Computed values

Task: estimate the LC-ωPBE-D3(BJ)/SMD//B3LYP-D4 result for the aqueous oxidation of the Si-B bond of SiH2(OH)-BH3⁻ (a cluster model of boron-doped silicon) by peracetic acid (3 additional explicit water molecules, 1 M etchant, single-step oxidation) (remark: this method missed its lab check; the change with temperature is unreliable).
Answer: log10(k_Eyring/s⁻¹) per bond at 80 °C with 1 mol/L etchant -7.9

Task: estimate the DLPNO-CCSD(T)/CBS//B3LYP-D4 plus ωB97M-V/SMD solvation result for the oxidative attack of HOCl on the Si–Si bond of Si(OH)3–SiH3 (a cluster representing silicon) in water (3 additional explicit water molecules, 1 M etchant, single-step oxidation) (remark: this method missed its lab check; the change with temperature is unreliable).
Answer: log10(k_Eyring/s⁻¹) per bond at 80 °C with 1 mol/L etchant -1.1

Q: What does r2SCAN-D4/SMD//B3LYP-D4 give for the aqueous reaction SiH3-OH + HF (Si-O bond cleavage) (1 M etchant, 3 more waters treated explicitly, associative channel) (remark: this method missed its lab check; the change with temperature is unreliable)?
A: The log10(k_Eyring/s⁻¹) per bond at 80 °C with 1 mol/L etchant is 5.0.

Q: What does PBE0-D3(BJ)/SMD//B3LYP-D4 give for the wet-etch step in which HF in water breaks the Sn-O bond of the SnO2 cluster model Sn(OH)3-OSn(OH)3 (extra explicit waters: 3, etchant: 1 M, path: new group binds to the metal first) (remark: this method missed its lab check; the change with temperature is unreliable; the metal has fewer neighbors than in many solids, so may react far more easily than its film; the metal may hold too few waters; ωB97M-V's barriers on metals are below measured ones; forms with a further bridge, which can be much lower, were left out)?
A: The log10(k_Eyring/s⁻¹) per bond at 80 °C with 1 mol/L etchant is 6.2.

Q: What does PBE0-D3(BJ)/SMD//B3LYP-D4 give for the aqueous Si-Si cleavage reaction between HF and the Si(SiH3)2(OH)-SiH3 cluster model of silicon (1 M etchant, 6 more waters treated explicitly, associative channel) (remark: this method missed its lab check; the change with temperature is unreliable)?
A: The log10(k_Eyring/s⁻¹) per bond at 80 °C with 1 mol/L etchant is -3.4.

Q: What does PBE0-D3(BJ)/SMD//B3LYP-D4 give for the aqueous cleavage of the Si-Si bond of SiH3-SiH3 (a cluster model of silicon) by water (3 additional explicit water molecules, pure water, direct pathway without an adduct) (remark: this method missed its lab check; the change with temperature is unreliable)?
A: The common logarithm of the transition-state theory (TST) rate per bond per second in pure water at 80 °C is -7.1 and the common logarithm of the transition-state theory (TST) rate per bond per second in pure water at 160 °C is -4.7.

Task: estimate the PBE0-D3(BJ)/SMD//B3LYP-D4 result for the aqueous cleavage of the Si-N bond of Si(OH)2-NH in the ring Si(OH)2NH(SiH2NH)2 (a cluster model of silicon nitride) by HF with H3O⁺ (microsolvated by 3 additional H2O, c(preassociated etchant) = 1 mol/L, associative path) (remark: this method missed its lab check; the change with temperature is unreliable; ωB97M-V's Si-N barriers are far below those from measured etch rates).
Answer: log10(k_Eyring/s⁻¹) per bond at 80 °C with 1 mol/L pre-associated etchant 7.6

Q: What does LC-ωPBE-D3(BJ)/SMD//B3LYP-D4 give for the OH⁻-induced splitting of the Si–N bond of the water-solvated silicon nitride cluster Si(NH2)F2-NHSiH3 (1 M etchant, 3 more waters treated explicitly, associative channel) (remark: this method missed its lab check; the change with temperature is unreliable; ωB97M-V's Si-N barriers are far below those from measured etch rates)?
A: The log10(k_Eyring/s⁻¹) per bond at 80 °C with 1 mol/L etchant is 3.8.

Q: What does r2SCAN-D4/SMD//B3LYP-D4 give for OH⁻-mediated Si–N bond scission in the SiCN model cluster Si(NH2)3-N(CH3)SiH3 in water (1 M etchant, 3 more waters treated explicitly, associative channel) (remark: this method missed its lab check; the change with temperature is unreliable; ωB97M-V's Si-N barriers are far below those from measured etch rates)?
A: The log10(k_Eyring/s⁻¹) per bond at 80 °C with 1 mol/L etchant is 2.1.

Task: estimate the PBE0-D3(BJ)/SMD//B3LYP-D4 result for water attack on cluster-modeled In2O3 (In(OH)F(H2O)-OIn(OH)2(H2O)) with In-O bond rupture in aqueous solution (model with 3 extra explicit waters, bond hydrolysis in pure water) (remark: this method missed its lab check; the change with temperature is unreliable; the metal has fewer neighbors than in many solids, so may react far more easily than its film; the metal may hold too few waters; ωB97M-V's barriers on metals are below measured ones; forms with a further bridge, which can be much lower, were left out).
Answer: common logarithm of the transition-state theory (TST) rate per bond per second in pure water at 80 °C 6.6 and common logarithm of the transition-state theory (TST) rate per bond per second in pure water at 160 °C 7.7

Q: What does PBE0-D3(BJ)/SMD//B3LYP-D4 give for the wet-etch step in which aqueous HF cleaves the Ge-Ge bond of the GeH(SiH3)2-GeH3 cluster representing SiGe (3 more waters included explicitly, 1 mol dm⁻³ etchant, proceeds directly with no adduct) (remark: this method missed its lab check; the change with temperature is unreliable; ωB97M-V's barriers for Ge and SiGe are far above those from measured etch rates)?
A: The log10(k_Eyring/s⁻¹) per bond at 80 °C with 1 mol/L etchant is -14.3.

Q: What does r2SCAN-D4/SMD//B3LYP-D4 give for Ge–N bond scission in Ge(OH)3-NHGe(OH)3 (oxidized Ge nitride surface cluster) by aqueous H2O2 with retention of the O–O bond (1 M etchant, 3 more waters treated explicitly, associative channel) (remark: this method missed its lab check; the change with temperature is unreliable)?
A: The log10(k_Eyring/s⁻¹) per bond at 80 °C with 1 mol/L etchant is 6.0.